Computed values

According to GGA-PBEsol, orthorhombic TiSi3O8 (Fmm2, #42) has a calculated band-gap energy of 4.3 eV. At the GGA-PBEsol level, CuAu-ordered Al0.5In0.5As (+0.8% uniaxial strain parallel to [110]) shows a calculated band-gap energy of 0.6 eV. According to GGA-PBEsol, tetragonal SiS2 (I-42d) has a calculated band-gap energy of 2.9 eV. At the PET-OMAD-S (machine-learned potential) level, TiSiC2 (R3m) (+2.4% uniaxial strain along [0001]) shows a volume of 12 Å³ per atom. At the PBEsol+D3(BJ) level, rhombohedral CsGeBr3 (R3m) (remark: doubtful: this method may have relaxed the cell to another structure than the given one) shows a Hill shear modulus of 16.86 GPa, a Hill Young's modulus E_H of 42.56 GPa, an elastic stiffness constant C11 of 51.11 GPa, an elastic stiffness constant C12 of 16.51 GPa, an elastic stiffness constant C13 of 22.12 GPa and an elastic stiffness constant C33 of 45.32 GPa. According to SevenNet-l3i5 (machine-learned potential), rhombohedral Ta2NbN3 (R32, #155) (under biaxial strain of +1.6% in the (10-10) plane) has an E_strained − E_unstrained of 12.25 meV/atom and a direction-averaged in-plane stress σ_ip (positive for tension) of 11.05 GPa. According to MACE-MPA-0 (machine-learned potential), tetragonal Fe2Co2PtNi3 (P4mm, #99) (-3% uniaxial strain parallel to [001]) has an E_strained − E_unstrained of 4.242 meV/atom and a uniaxial stress (tension positive) of -3.648 GPa. According to PBE+D3(BJ), ReSTe (R3m) has a ρ of 9.535 g cm⁻³, an average nearest-neighbor distance of 2.499 angstrom, a lattice constant a of 3.229 angstrom, a lattice parameter c of 20.01 angstrom and an avg. NN distance at the Re site (6 neighbors) of 2.572 angstrom.